DFT results

According to DD-r2SCANH with spin-orbit coupling, monoclinic Sr$_2$SiS$_4$ (P2$_1$, No. 4) has an offset of the lowest direct gap above the band gap computed with DD-r²SCANH of 0.19 eV.
According to r²SCAN, hexagonal Sc$_3$Fe$_7$B$_2$ (P6$_3$/mmc, No. 194) has a ΔE$_f$ of -0.26 eV/atom.
At the r²SCAN level, cubic LiPt$_7$(211) (Fm-3m, No. 225) shows a surface energy γ of 1.94 J/m2.
At the Boltzmann equation in r2SCAN, with Ag's mass set to 63.5 level, monoclinic ordered AgAlTe$_{0.5}$S$_{1.5}$ (C2, No. 5) (temperature: 300, mass of: Ag, mass: 63.5) shows a relative coherence contribution to the lattice thermal conductivity at 300 K (BTE, r2SCAN, one element's mass changed) of 16.74 %, a four-phonon scattering fraction for heat-carrying modes at 300 K from the Boltzmann transport equation with r2SCAN and an altered atomic mass for one element of 23.8 %, a mean free path above which phonons carry half of the heat at 300 K (Boltzmann transport equation, r²SCAN, altered mass for one element) of 13.5 nm, a κ$_L$ along a at 300 K (BTE, r2SCAN, one element's mass modified) of 0.96 W/(m K), a κ$_L$ along b at 300 K (r2SCAN, phonon BTE, modified mass for one element) of 0.88 W/(m K) and a lattice thermal conductivity along the c axis at 300 K (BTE, r2SCAN, one element's mass modified) of 1.07 W/(m K).
At the r²SCAN level, orthorhombic Mg$_4$NiIn (Immm, No. 71) shows a ρ(300 K) for 8 nm × 8 nm wire (r2SCAN, SOC-corrected where applicable) of 29.1 uOhm cm, a τ$_{Drude}$ (300 K, r2SCAN, SOC-corrected where applicable) of 16.7 fs, a r2SCAN Ziman electron-phonon resistivity at 77 K, SOC-corrected where applicable of 2.53 uOhm cm, a Drude plasma energy at the r2SCAN level, with any correction for the spin-orbit interaction of 4.50 eV, a (1/ρ)(dρ/dT) of the phonon-limited resistivity at 300 K in r2SCAN with any SOC correction of 0.359 % per K and a maximum-to-minimum directional resistivity ratio from r2SCAN with any spin-orbit coupling correction of 1.56.
According to Meep, on r2SCAN, hexagonal PrRhIn (P-62m, No. 189) has an image contrast of the mask's dense lines of 94.2 % and a mask-induced best-focus difference between two pitches of 9.3 nm.
At the r2SCAN with independent particles and G0W0's gap, where absorption reaches 1 per μm level, Hg2WO4 (C2/c) (gap: G0W0, wavelength: 589, thickness: 500) (remark: by direct transitions alone, 0.16 eV above the indirect gap) shows an E(α = 1 μm⁻¹) of 3.59 eV.
At the r²SCAN level, orthorhombic Pu$_2$Si$_3$ (Cmcm, No. 63) shows a ΔE$_f$ of -0.64 eV/atom.